Computed values

Compound  Symmetry  Case  Method  Remark  Result
SrCa2Te3  P-3m1  p-type carriers  r2SCAN+SOC  -  Seebeck coefficient (1e+21 cm⁻³ doping, 300 K) 23 μV/K
CaRhIn4  Pmma  holes  r2SCAN+SOC  The undoped crystal's own electrons and holes change the coefficient by 10 μV/K or more up to 10²⁰ per cm³ at 300 K, up to 10²¹ at 600 K and up to 10²¹ at 900 K, and the second set's often at heavier doping and lower temperature too. Those values hang on the overlap, and on giving electrons and holes the same relaxation time. HSE06 gives these bands no gap  Seebeck coefficient (1e+18 cm⁻³ doping, 300 K) 1 μV/K; Seebeck coefficient (1e+19 cm⁻³ doping, 300 K) 1 μV/K; Seebeck coefficient (1e+20 cm⁻³ doping, 300 K) 1 μV/K; Seebeck coefficient (1e+21 cm⁻³ doping, 300 K) 1 μV/K
GeIr2Se5  P2/m  electrons  HSE06+SOC  -  Seebeck coefficient (1e+21 cm⁻³ doping, 300 K) -44 μV/K
Cs2TeOF4  Cmcm  holes  HSE06+SOC  The holes are so heavy that they may hop rather than move in bands, which the calculation assumes  Seebeck coefficient (1e+18 cm⁻³ doping, 300 K) 811 μV/K; Seebeck coefficient (1e+19 cm⁻³ doping, 300 K) 612 μV/K; Seebeck coefficient (1e+20 cm⁻³ doping, 300 K) 414 μV/K; Seebeck coefficient (1e+21 cm⁻³ doping, 300 K) 212 μV/K
La4SiO8  Pnma  conduction-band electrons  r2SCAN+SOC  The electrons are so heavy that they may hop rather than move in bands, which the calculation assumes  Seebeck coefficient (1e+18 cm⁻³ doping, 300 K) -730 μV/K; Seebeck coefficient (1e+19 cm⁻³ doping, 300 K) -532 μV/K; Seebeck coefficient (1e+20 cm⁻³ doping, 300 K) -333 μV/K; Seebeck coefficient (1e+21 cm⁻³ doping, 300 K) -139 μV/K
BaAu2SnS4  C2221  p-type carriers  r2SCAN+SOC  The undoped crystal's own electrons and holes change the coefficient by 10 μV/K or more up to 10¹⁸ per cm³ at 900 K, and the second set's often at heavier doping and lower temperature too. Those values hang on the gap, and on giving electrons and holes the same relaxation time. r2SCAN usually makes a gap too narrow. HSE06 gives these bands a gap of 1.40 eV  Seebeck coefficient (1e+21 cm⁻³ doping, 300 K) 18 μV/K
LuAl3C3  P63/mmc  holes  r2SCAN+SOC  The undoped crystal's own electrons and holes change the coefficient by 10 μV/K or more up to 10¹⁹ per cm³ at 600 K and up to 10²⁰ at 900 K, and the second set's often at heavier doping and lower temperature too. Those values, of which some even have their sign reversed, hang on the gap, and on giving electrons and holes the same relaxation time. r2SCAN usually makes a gap too narrow. HSE06 gives these bands a gap of 0.70 eV  Seebeck coefficient (1e+21 cm⁻³ doping, 300 K) 38 μV/K
AuTe2Cl  Cmcm  p-type carriers  r2SCAN+SOC  The undoped crystal's own electrons and holes change the coefficient by 10 μV/K or more up to 10²⁰ per cm³ at 300 K, up to 10²⁰ at 600 K and up to 10²⁰ at 900 K, and the second set's often at heavier doping and lower temperature too. Those values, of which some even have their sign reversed, hang on the overlap, and on giving electrons and holes the same relaxation time. r2SCAN can close a real gap. HSE06 gives these bands no gap  Seebeck coefficient (1e+20 cm⁻³ doping, 300 K) 8 μV/K
La3Si3Cl2  C2/m  conduction-band electrons  r2SCAN+SOC  The undoped crystal's own electrons and holes change the coefficient by 10 μV/K or more up to 10²¹ per cm³ at 300 K, up to 10²¹ at 600 K and up to 10²¹ at 900 K, and the second set's often at heavier doping and lower temperature too. Those values hang on the overlap, and on giving electrons and holes the same relaxation time. r2SCAN can close a real gap. HSE06 gives these bands no gap  Seebeck coefficient (1e+18 cm⁻³ doping, 300 K) -5 μV/K; Seebeck coefficient (1e+19 cm⁻³ doping, 300 K) -5 μV/K; Seebeck coefficient (1e+20 cm⁻³ doping, 300 K) -5 μV/K
LiYSiO4  P21/c  conduction-band electrons  r2SCAN+SOC  -  Seebeck coefficient (1e+21 cm⁻³ doping, 300 K) -13 μV/K
Li2Sb  P-62c  p-type carriers  HSE06+SOC  -  Seebeck coefficient (1e+18 cm⁻³ doping, 300 K) 2 μV/K; Seebeck coefficient (1e+19 cm⁻³ doping, 300 K) 2 μV/K; Seebeck coefficient (1e+20 cm⁻³ doping, 300 K) 3 μV/K
BaAl2Si2  Cmcm  electrons  r2SCAN+SOC  The undoped crystal's own electrons and holes change the coefficient by 10 μV/K or more up to 10²¹ per cm³ at 300 K, up to 10²¹ at 600 K and up to 10²¹ at 900 K, and the second set's often at heavier doping and lower temperature too. Those values hang on the overlap, and on giving electrons and holes the same relaxation time. r2SCAN can close a real gap  Seebeck coefficient (1e+18 cm⁻³ doping, 300 K) -6 μV/K